* InAlGa8Fe2 (space group I4/m, tetragonal): DFT-r2SCAN electronic DOS in a window of about ±0.4 eV centered on the Fermi energy 0.384 states/eV per atom, spin polarization near the Fermi level -31.13 %, largest on-site spin moment 1.943 μB
* ordered ScAs0.5Sb0.5 (space group P6_3/mmc, hexagonal), neutral antisite As on the Sb sublattice, supercell size: 32 atoms: DFT-PBEsol (remark: doubtful) electronic DOS in a window of about ±0.4 eV centered on the Fermi energy 0.280 states/eV per atom
* In2Sb2Se3Te3 (space group P1, triclinic), Bi on the Te site (site 3 of 3), 1 out of 9: rVV10 electronic DOS in a window of about ±0.4 eV centered on the Fermi energy 0.364 states/eV per atom
* RuCo5Cu2 (space group P-6m2), Ni substituting for Cu, 25% Ni: SOGGA electronic DOS in a window of about ±0.4 eV centered on the Fermi energy 1.044 states/eV per atom, spin polarization near the Fermi level -35.37 %, net spin magnetisation per cell 16.2 μB, largest on-site spin moment 1.647 μB
* AlCu2TeSe2 (space group Cmc2_1, orthorhombic): DFT-PBEsol electronic DOS in a window of about ±0.4 eV centered on the Fermi energy 0.504 states/eV per atom, G_Hill 20.06 GPa, isotropic Young's modulus in the Voigt–Reuss–Hill (VRH) scheme 54.82 GPa, Poisson's ratio νH in the Hill approximation 0.367, longitudinal sound velocity vl (polycrystalline) 4.191 km s⁻¹, S-wave velocity of the polycrystalline material 1.923 km s⁻¹
* AuRh2La2 (space group P2/m, monoclinic): LDA (VWN) electronic DOS in a window of about ±0.4 eV centered on the Fermi energy 0.623 states/eV per atom
* Rh4Co3FeAs8 (space group Cm, monoclinic): optPBE-vdW electronic DOS in a window of about ±0.4 eV centered on the Fermi energy 0.526 states/eV per atom
* Ti2CuSn (space group P4/mmm), neutral Sn vacancy, 32-atom cell: DFT-HSE06 electronic DOS in a window of about ±0.4 eV centered on the Fermi energy 0.763 states/eV per atom
* Sn3La5O (space group Fmmm, orthorhombic), Cl on the O site, 1 out of 4: DFT (LDA) electronic DOS in a window of about ±0.4 eV centered on the Fermi energy 0.833 states/eV per atom
* CaScSb (space group I4/mmm), neutral Sc vacancy, 30-atom cell: vdW-DF3-opt2 electronic DOS in a window of about ±0.4 eV centered on the Fermi energy 0.907 states/eV per atom
* InAu6 (space group P4/mmm, tetragonal): DFT-HSE06 (remark: doubtful: the k-mesh, or the interpolation on it, may be too coarse) electronic DOS in a window of about ±0.4 eV centered on the Fermi energy 0.273 states/eV per atom
* Hf2NiSi2 (space group C2/m), neutral H interstitial, 30-atom cell: DFT-HSE06 (remark: doubtful: the average over energy may be far from the value at the Fermi level itself, and can even change the other way) electronic DOS in a window of about ±0.4 eV centered on the Fermi energy 0.357 states/eV per atom